DFT results

1. SrO₂ (Cmcm, No. 63), +1.5% [001] uniaxial strain: r2SCAN first-shell O bond distance (max.) 1.495 Å, mean lateral strain ε_lat -0.350 %
2. sanmartinite (ZnWO₄), -2% [010] uniaxial strain: HSE06 first-shell O bond distance (max.) 2.124 Å, mean lateral strain ε_lat 0.564 %
3. NS₂O (P-1, No. 2), at 2 GPa: r2SCAN+D3(BJ) first-shell O bond distance (max.) 1.469 Å, volume strain εV -11.33 %
4. AsOF (Pna2₁, No. 33), +2% [001] uniaxial strain: r2SCAN+D3(BJ) first-shell O bond distance (max.) 1.802 Å, mean lateral strain ε_lat -0.532 %
5. Ag₂Au₂SnPbO₄ (C2, No. 5), (001) in-plane biaxial strain of +0.5%: r2SCAN first-shell O bond distance (max.) 2.327 Å
6. Pb₂HfTiO₆ (Imm2, No. 44), at 12 GPa: PBEsol first-shell O bond distance (max.) 2.066 Å, volume strain εV -8.358 %
7. AgMnO₂ (C2/m, No. 12), (100) in-plane biaxial strain of +2%: r2SCAN (remark: not the ground state) first-shell O bond distance (max.) 2.245 Å, strain perpendicular to the (100) plane -2.484 %
8. W₃S₈O (Cmmm, No. 65), at 8 GPa: r2SCAN first-shell O bond distance (max.) 2.161 Å, volume strain εV -8.082 %
9. YInGe2O7 (C2), +2% biaxial strain in the (001) plane: r2SCAN first-shell O bond distance (max.) 1.773 Å, strain perpendicular to the (001) plane -2.268 %
10. N₃SO₂F (Cc, No. 9), at 1.5 GPa: r2SCAN+D3(BJ) first-shell O bond distance (max.) 1.417 Å
11. LuMoO₄Br (P-1, No. 2), +1.6% [001] uniaxial strain: HSE06 first-shell O bond distance (max.) 1.811 Å, mean lateral strain ε_lat -0.344 %
12. CdZn3W4O16 (P2), +2% biaxial strain in the (100) plane: r2SCAN (remark: doubtful: two programs disagree under PBEsol) first-shell O bond distance (max.) 2.212 Å